Calculated properties

C (space group Fd-3m), at 12 GPa by PBE → Poisson's ratio ν_H in the Hill approximation 0.086, polycrystalline longitudinal sound velocity 18.29 km/s, transverse wave speed c_T in a polycrystalline solid 12.31 km/s, θ_D from the mean sound velocity 2261 K [lab value: C (cubic, Fd-3m) at ambient pressure: Poisson's ratio 0.0704 (298 K, quasi-isotropic); C (diamond, Fd-3m) at ambient pressure: longitudinal speed of sound 18000 m/s, or 18 km/s, transverse speed of sound 12300 m/s, Debye temperature 2230 K (low-temperature value)]